Compound  Case  Theory  Remark  lg of the substrate-to-substrate uptake rate ratio, Cu(111) divided by SiO2, T = 150 °C  lg of the substrate-to-substrate uptake rate ratio, Cu(111) divided by SiO2, T = 250 °C  lg of the substrate-to-substrate uptake rate ratio, Cu(111) divided by SiO2, T = 350 °C
clean Cu(111) vs. amorphous SiO2 with 4.1 OH/nm²  initial uptake of (cyclopentadienyl)tris(dimethylamido)hafnium after the inhibitor 2,2,6,6-tetramethyl-3,5-heptanedione (enol) (100 Pa; a full layer wherever it stays), gas-phase precursor at a pressure of 10 Pa  transition-state theory on r²SCAN+rVV10 (no better than guessing on published processes)  this method missed its lab check on sticking probabilities; first steps on ideal surfaces, not a film's selectivity; one patch of a glass that a learned potential made; the slab has a lower form; this approach missed its lab check on selectivity; uptake on Cu(111) is rough; uptake on SiO2 may be too low  -7.6  7.9  7.2